DFT results

According to r2SCAN on r2SCAN+rVV10 geometries, 2H-MoS$_{2}$:Br (P63/mmc, [Br] = 3.7×10²⁰ cm⁻³, 1% of S sites) (bulk layered crystal, periodic array of neutral dopants, at the undoped r2SCAN+rVV10 lattice, site symmetry m, no spin-orbit coupling) (remark: not checked against measurements; another form is close in energy, and other methods may prefer it; one dopant per cell can't show mixed charge states) has a number of free carriers per dopant in the host's bands of 0.00.